compound	symmetry	system	theory	remark	highest optical phonon frequency at Γ [cm⁻¹]
C4H4GaI3N2	P-1	at 6 GPa	rVV10	without LO-TO splitting	3146
CsHfCl3	P63/mmc	-	GGA-PBEsol	without LO-TO splitting	271
AlYZn2	P63/mmc	-	HSE	without LO-TO splitting	273
Ge4Sn2STe5	P3m1	-	r²SCAN	without LO-TO splitting	218
Mn2Sb3	R-3c	-	GGA-PBEsol	without LO-TO splitting	276
NbP2Si2Zr	P4mm	-	GGA-PBEsol	without LO-TO splitting	428
K5AgO2Po	P4/mmm	-	HISS	without LO-TO splitting	538
MgO8V3	C2/m	-	SevenNet-0 (machine-learned potential)	without LO-TO splitting	916